Within dielectric-dependent range-separated hybrid r2SCAN, Ir on Pt's site beside a vacancy of S in free-standing monolayer 1T-PtS2 (remark: such values missed their lab check) is found to have a donor level (+/0) above E_v of 0.65 eV, a donor level (+/0) below E_c of 2.52 eV, a CTL (+1/0) w.r.t. vacuum of -6.62 eV, an acceptor level (0/-) above E_v of 1.76 eV, an acceptor level (0/-) below E_c of 1.40 eV and a CTL (0/-1) w.r.t. vacuum of -5.51 eV. Random substitution of molybdenum by silicon in Mo₅Si₃ (pentamolybdenum trisilicide) (space group I4/mcm) (6.2 per 100 lattice sites, or 10% of the Mo sites) was studied in r2SCAN on PBEsol geometries, where its approx. Si share of PDOS(E_F) equals 3 % and its approx. Mo share of PDOS(E_F) equals 97 %.